First-principles data

According to DFT (r2SCAN), Ru3Cu (Pmm2) has a DOS within ~0.2 eV of EF of 1.119 states/eV per atom and a mean carrier speed at the Fermi energy of 3.029 10⁵ m/s.
At the DFT (r2SCAN) level, PdPtSi2 (Pmn21) shows a DOS within ~0.2 eV of EF of 0.249 states/eV per atom.
At the DFT (PBEsol) level, NbCu2 (P6422) (at 4.5 GPa) shows a DOS within ~0.2 eV of EF of 0.657 states/eV per atom.
At the DFT (PBEsol) level, Li2RhGa (F-43m) (+1.5% biaxial strain in the (001) plane) shows a DOS within ~0.2 eV of EF of 0.331 states/eV per atom, a mean carrier speed at the Fermi energy of 7.678 10⁵ m/s and an average of the two in-plane principal stresses (tension taken as positive) of 1.562 GPa.
At the DFT (PBEsol) level, AlSb (aluminum antimonide) (Cmcm) shows a DOS within ~0.2 eV of EF of 0.334 states/eV per atom, a mean carrier speed at the Fermi energy of 8.496 10⁵ m/s, a Hill shear modulus of 28.56 GPa, a Hill Young's modulus EH of 73.30 GPa and an energy relative to wurtzite of 112.8 meV/atom. Experimentally, AlSb (F-43m) has a shear modulus of 33 GPa (polycrystal, 298 K) and a Young's modulus of 83 GPa (polycrystal, 298 K).
According to DFT (PBEsol), L10 FeNi has a DOS within ~0.2 eV of EF of 0.636 states/eV per atom, a mean carrier speed at the Fermi energy of 4.525 10⁵ m/s, a spin polarisation near the Fermi level of -30.30 % and a maximum site-projected spin moment of 2.517 μB. In the lab, Fe0.5Ni0.5 (alloy, Fm-3m) shows an ordered moment of 2.54 μB (single crystal, for Fe, 300 K, disordered, neutron scattering).
At the DFT (PBE) level, antiperovskite Fe3PdN (-1.2% isotropic strain within the (001) plane) shows a DOS within ~0.2 eV of EF of 0.848 states/eV per atom, a spin polarisation near the Fermi level of -65.92 %, a maximum site-projected spin moment of 2.649 μB and an average of the two in-plane principal stresses (tension taken as positive) of -4.365 GPa.
According to MS2, CdMn3Te4 (P-3m1) (external pressure of 1.5 GPa) (remark: doubtful) has a DOS within ~0.2 eV of EF of 0.072 states/eV per atom and a spin polarisation near the Fermi level of 54.60 %.
According to DFT (LDA), TaVSe5 (I4mm) (constrained to the TaNbSe5 lattice) has a DOS within ~0.2 eV of EF of 0.735 states/eV per atom and a maximum site-projected spin moment of 0.000 μB.
According to DFT (r2SCAN), ordered Ta0.5Nb0.5N (P-6m2) (remark: doubtful) has a DOS within ~0.2 eV of EF of 0.047 states/eV per atom.
According to optB88-vdW, Nb4P2O (P-6m2) has a DOS within ~0.2 eV of EF of 0.487 states/eV per atom.
According to DFT (PBEsol), LuReNiAl (F-43m) (+2.4% isotropic strain within the (001) plane) has a DOS within ~0.2 eV of EF of 0.820 states/eV per atom, a strain energy per atom of 8.956 meV/atom and an average of the two in-plane principal stresses (tension taken as positive) of 4.049 GPa.
According to DFT (PBE), AuCu2AsS4 (P-42m) has a DOS within ~0.2 eV of EF of 0.472 states/eV per atom.
According to LDA (VWN), ZrMoTi2Si4 (Pmmm) has a DOS within ~0.2 eV of EF of 0.560 states/eV per atom.
At the DFT (LDA) level, TiPd4AlI2 (Imm2) shows a DOS within ~0.2 eV of EF of 0.759 states/eV per atom.
At the DFT (PBEsol) level, a sheet of InSbSe3 shows a DOS within ~0.2 eV of EF of 0.251 states/eV per atom.